Calculated properties

Formula, Space group, Theory, Density [g/cm³], Energy above competing phases [meV/atom]
ZnSr2S3, No. 62, PBEsol, 4.09, 23